Computed values

clean (111) surface of rhodium, surface Rh atom (bonded to 9 Rh, and to Mo of the adsorbate; 0.1 Å above the adsorbate-free surface's top heavy atom) beside the adsorbed product of the step MoO2Cl2 → MoO2Cl* + Cl*, adsorbed at an areal density of 1.01/nm² / RPBE ΔSCF on r²SCAN+rVV10 geometries (remark: its lab check passed, but had no case like this; the product may have lower forms) / Rh 3d5/2 binding energy (referenced to the Fermi level, calibrated to one measured line) 307.12 eV / rhodium 3d5/2 core-electron binding energy shift (ΔCEBE) from the same level in the substrate -0.10 eV